First-principles data

According to DD-PBE0 on HSE06 geometries, the H-H pair (H_i–H_i) in AlN (aluminum nitride) (charge -1, spin 1/2, about C3v symmetry, nucleus: H with 3 Al at 1.75 to 1.76 Å, part of the defect, 2.22 Å from the atom with the most spin) (remark: this charge is never the stable one) has an isotropic component of the ¹H hyperfine tensor of 5.77 MHz, an electron–nuclear dipolar coupling A_dip of ¹H (A∥ = A_iso + 2A_dip) of 3.94 MHz and an atomic spin population (Voronoi partitioning) of 0.001 electrons.